## gallium orthotantalate (GaTaO4) (space group Pnc2), neutral O self-interstitial, 24-atom supercell, elemental reference states
HSE results
remark: doubtful: it includes the strain energy of another functional's geometry
ΔEf: 1.98 eV

## Cr-Ni-Cu compound CrNi14Cu (space group P4/mmm), neutral Ni vacancy defect (site 1 of 5), 32-atom supercell, elemental reference states
GGA-PBEsol results
ΔEf: 1.60 eV

## Ta3TiVC5 (space group R3m), neutral Ta vacancy (site 2 of 3), 40-atom cell, from the pure elements
mBEEF results
remark: doubtful: it includes the strain energy of another functional's geometry
ΔEf: 5.37 eV

## Li-Ba-Bi compound LiBaBi (space group P4/nmm), neutral Li vacancy defect, 24-atom supercell, elemental reference states
r2SCAN+rVV10 results
ΔEf: 1.47 eV

## Sr-Pd-Zn-Ga compound SrPdZnGa2 (space group I-4m2), neutral Sr vacancy defect, 25-atom supercell, elemental reference states
vdW-DF2 results
remark: doubtful: it includes the strain energy of another functional's geometry
ΔEf: 2.06 eV

## H1 K3 Te1 (space group Pm-3m), neutral H self-interstitial, 40-atom supercell, elemental reference states
HSE results
remark: doubtful: it includes the strain energy of another functional's geometry
ΔEf: 2.13 eV

## Fe-Pt compound FePt3 (space group P63/mmc), neutral Pt vacancy defect, supercell of 24 atoms, under platinum-rich conditions
vdW-DF2 results
remark: doubtful: it includes the strain energy of another functional's geometry
ΔEf: -0.48 eV

## C2 N5 V2 Zr5 (space group P1), neutral N vacancy defect (site 3 of 5), 28-atom supercell, elemental reference states
r²SCAN results
remark: doubtful: the cells may differ in a second way, such as a distortion that only some of them made, so their differences needn't come from the stated change
ΔEf: 3.56 eV

## Ag-Ga-Sn compound Ag4GaSn (space group C2/m), neutral B interstitial defect, 24-atom supercell, elemental reference states
DFT-LDA results
remark: doubtful: it includes the strain energy of another functional's geometry
ΔEf: 1.75 eV

## H4 O4 P2 Zn1 (space group Pmma), neutral P self-interstitial, 44-atom supercell, elemental reference states
PET-OMat-S+D3(BJ) (machine-learned potential) results
ΔEf: 1.55 eV

## hafnium zirconium nitride (Hf2ZrN) (space group Pnna), neutral Zr self-interstitial, 32-atom supercell, elemental reference states
r2SCAN+SOC results
remark: doubtful: it includes the strain energy of another functional's geometry
ΔEf: 4.39 eV

## Al2 C1 N2 Ti5 (space group R-3m), neutral Ti vacancy defect (next to 3 C), 40-atom supercell, elemental reference states
PET-OMat-S (machine-learned potential) results
ΔEf: 5.09 eV

## cadmium mercury telluride (CdHg5Te6) (space group P3m1), neutral Hg vacancy defect (site 1 of 5), 36-atom supercell, elemental reference states
TM results
remark: doubtful: it includes the strain energy of another functional's geometry
ΔEf: 1.41 eV

## BaTi2Nb2O6 (space group P4/mmm), neutral Ti vacancy, 33-atom cell, from the pure elements
r²SCAN results
ΔEf: 4.46 eV

## La2Ag3Zn4In (space group P-4m2), neutral La-on-Zn antisite (site 1 of 3), 30-atom cell, from the pure elements
BLYP results
remark: doubtful: it includes the strain energy of another functional's geometry
ΔEf: 1.66 eV

## Rh2PdSi2 (space group P4/mbm), neutral C interstitial, 30-atom cell, from the pure elements
PET-OMAD-S (machine-learned potential) results
ΔEf: 3.47 eV

## GeSi11C2 (space group Cm), neutral Si vacancy (site 11 of 11), 28-atom cell, from the pure elements
r2SCAN+SOC results
ΔEf: 2.44 eV

## Ge3 Si3 Ta2 W1 (space group C2), neutral antisite Si on the Ge sublattice (14-fold site), 27-atom supercell, elemental reference states
r2SCAN+rVV10 results
ΔEf: -0.50 eV

## Pt-Ni-Al compound Pt4Ni3Al2 (space group C2/m), neutral Ni vacancy defect (next to 4 Al and 8 Pt), 36-atom supercell, elemental reference states
PET-OMat-S (machine-learned potential) results
ΔEf: 0.57 eV

## Zr5Pb3Se (space group P63/mcm), neutral Zr-on-Pb antisite, 36-atom cell, from the pure elements
PET-MAD-S 1.6 (machine-learned potential) results
ΔEf: 1.64 eV

## ordered In0.6Ga0.4P (space group C2), neutral antisite Ga on the P sublattice (site 3 of 3), 30-atom supercell, elemental reference states
r2SCAN-L results
remark: doubtful: it includes the strain energy of another functional's geometry
ΔEf: 2.52 eV

## BaCa2Ti2H14 (space group I4/mmm), neutral H vacancy (4-fold site), 38-atom cell, from the pure elements
DFT-LDA results
remark: doubtful: it includes the strain energy of another functional's geometry
ΔEf: 1.21 eV

## Ba-Au-Zn compound Ba2AuZn3 (space group Fmmm), neutral Ba vacancy defect (next to 4 Au and 8 Zn), 36-atom supercell, elemental reference states
HSE results
remark: doubtful: it includes the strain energy of another functional's geometry
ΔEf: 2.51 eV

## Y2Ni2Cu3 (space group C2/m), neutral Cu-on-Y antisite, 28-atom cell, from the pure elements
HSE results
remark: doubtful: it includes the strain energy of another functional's geometry
ΔEf: 1.38 eV

## Y2Cu7Al (space group P-4m2), neutral Cu-on-Al antisite, 40-atom cell, from the pure elements
MACE-MPA-0 (machine-learned potential) results
ΔEf: 0.81 eV

## scandium titanium arsenide (Sc4TiAs5) (space group I4/m), neutral As vacancy defect (next to 4 Sc and 2 Ti), 40-atom supercell, elemental reference states
DFT-LDA results
remark: doubtful: it includes the strain energy of another functional's geometry
ΔEf: 3.38 eV

## Hf-Al-Sn compound Hf5AlSn2 (space group C2/c), neutral Hf vacancy defect (15-fold site), 32-atom supercell, elemental reference states
optB86b-vdW results
remark: doubtful: it includes the strain energy of another functional's geometry
ΔEf: 2.65 eV

## iridium boride (Ir2B3) (space group P63/mmc), neutral O interstitial defect, supercell of 70 atoms, under iridium-rich conditions
optB88-vdW results
remark: doubtful: it includes the strain energy of another functional's geometry
ΔEf: 1.11 eV

## Cs2FeNiC6N6 (space group Fm-3m), neutral Cs vacancy, 32-atom cell, from the pure elements
r²SCAN results
ΔEf: 4.49 eV

## Ti-Ta-Pd compound Ti5Ta2Pd (space group Fmm2), neutral O interstitial defect, 32-atom supercell, elemental reference states
GGA-PBEsol results
ΔEf: -5.34 eV

## HfTiSi (space group P31m), neutral Hf vacancy, 27-atom cell, from the pure elements
AM05 results
remark: doubtful: it includes the strain energy of another functional's geometry
ΔEf: 4.80 eV

## Mg-La-Al compound Mg3LaAl8 (space group P3), neutral antisite Mg on the Al sublattice (site 1 of 4), 36-atom supercell, elemental reference states
r²SCAN results
ΔEf: 0.26 eV